Simulation summary

HgCu2GeS3Se (Cm) by MACE-MPA-0 (machine-learned potential) → cell volume per atom 21.4 Å³/atom
InMn7Ti (Imm2) by PBEsol (remark: doubtful) → cell volume per atom 12.2 Å³/atom
CdSn3Te4 (Pm-3m) by LAK → cell volume per atom 33.4 Å³/atom
TiBi (P213) by HSE12s → cell volume per atom 21.1 Å³/atom
AuPdSrAs2 (P4/nmm) by PET-MAD-S 1.6 (machine-learned potential) → cell volume per atom 20.9 Å³/atom
Al6Ta5 (Cmmm) by EAM (force field) (remark: doubtful: it relaxed to a cell whose proportions differ from the given one's by over 8%) → cell volume per atom 18.1 Å³/atom
ZrPtZn2 (F-43m) by PBEsol → cell volume per atom 15.8 Å³/atom
In8Ga4Sb5P7 (C2) by r2SCAN+rVV10 → cell volume per atom 27.0 Å³/atom
CsKSr2Bi2 (P4mm) by PBEsol → cell volume per atom 46.6 Å³/atom
Ir2Fe (P-3m1) by MACE-MPA-0 (machine-learned potential) → cell volume per atom 13.7 Å³/atom
Al2In3PSb4 (R3m) by PBEsol → cell volume per atom 30.4 Å³/atom
Mo5B2P (I4/mcm) by r2SCAN+SOC → cell volume per atom 12.4 Å³/atom
CoMoTiHf (F-43m) by r2SCAN → cell volume per atom 15.4 Å³/atom
WMoS2Se2 (P2/m) by PET-OMat-S+D3(BJ) (machine-learned potential) → cell volume per atom 18.7 Å³/atom
NiWTi2 (P4/mmm) by EAM (force field) → cell volume per atom 15.6 Å³/atom
Co2NbTa3Si4 (C2) by PET-OMat-S (machine-learned potential) → cell volume per atom 14.1 Å³/atom